According to hybrid DFT (HSE06), tetragonal Ba4Bi2S in I4/mmm has an E_form of -1.4 eV per atom. According to hybrid DFT (HSE06), tetragonal Ta5W4Ru in P4/mmm has an E_form of -0.2 eV per atom. At the N12 level, tetragonal Pb2SnZn2Se5 in I4mm shows an E_form of -0.3 eV per atom. At the DFT-PBEsol level, tetragonal Ba2SrGaO in P4/mmm shows an E_form of -1.2 eV per atom. According to DFT-PBEsol, La5As4Sb in I4/mmm has an E_form of -1.5 eV per atom. According to RPA@r2SCAN, trigonal arsenic triselenide in P-3m1 has an E_form of -0.1 eV per atom. Experiment gives As2Se3 (phase not stated) a formation enthalpy of -102.51 kJ/mol, or -0.21249 eV/atom (single crystal, 298.15 K). According to DFT (LDA), orthorhombic SnAl2O4 in Cmcm has an E_form of -2.6 eV per atom. According to DFT (r2SCAN), rhombohedral Pb7SSe5Te in R3m has an E_form of -0.7 eV per atom. At the AM05 level, orthorhombic Pd4InSn2Sb in Pmm2 (remark: doubtful: it includes the strain energy of another functional's geometry) shows an E_form of -0.5 eV per atom. At the DFT-PBE level, orthorhombic Dy6Co2Sn in Immm shows an E_form of -0.3 eV per atom. At the SCAN level, hR24-WB3 in R-3m (remark: doubtful: it includes the strain energy of another functional's geometry) shows an E_form of -0.2 eV per atom. At the LAK level, monoclinic AsS2 in C2 (remark: doubtful: it includes the strain energy of another functional's geometry) shows an E_form of -0.2 eV per atom. At the DFT (r2SCAN) level, orthorhombic MnCo2PdNi4 in Pmmm (remark: doubtful: it includes the strain energy of another functional's geometry) shows an E_form of 0.0 eV per atom. According to DFT-PBEsol, hexagonal RhCo5 in P-62m has an E_form of 0.0 eV per atom. At the PET-OMat-S (machine-learned potential) level, Ga3Al2As4Sb in Cm shows an E_form of -0.3 eV per atom. At the DFT-PBEsol level, orthorhombic ScZr2In3 in Cmmm shows an E_form of -0.4 eV per atom.